DFT results

* ordered CsCl₀.₇₅Br₀.₂₅ in No. 139: HSE06 hybrid DFT calculated largest E_g near the Fermi energy 5.875 eV, calculated HOMO-LUMO gap 5.875 eV
* KNaTa₂O₆ in No. 225, Pb_Na defect, 1 in 4: DFT (PBEsol) calculated largest E_g near the Fermi energy 2.358 eV, calculated HOMO-LUMO gap 0.000 eV
* BaTiV₂O₈ in No. 12, P_O defect (site 1 of 3), 1 in 32: HSE06 hybrid DFT (remark: doubtful) calculated largest E_g near the Fermi energy 1.564 eV
* Li₇VN₄ in No. 137, Vac_Li× defect (next to 4 Li, 4 N and 2 V), 48-atom cell: DFT (PBEsol) calculated largest E_g near the Fermi energy 2.403 eV, calculated HOMO-LUMO gap 0.000 eV